compound & symmetry & case & experiment & theory & remark & result \\
\hline
wurtzite aluminum nitride(10$\bar{1}$0) surface & - & 8.1 Å film & AlN (P63mc): ionisation energy = 9.5 eV (air-exposed epitaxial film, unchanged after sputter and anneal, synchrotron ARUPS) & r²SCAN & - & ionisation energy 5.8 eV \\
Sn3N4 & I41/amd & Ga substituting for Sn (4-fold site), 1 in 12 & - & r²SCAN & doubtful: the run may have ended in a false, metastable or unconverged electronic or spin state & cell spin magnetic moment 0.013 Bohr magnetons; maximum atom-resolved spin moment 0.001 Bohr magnetons \\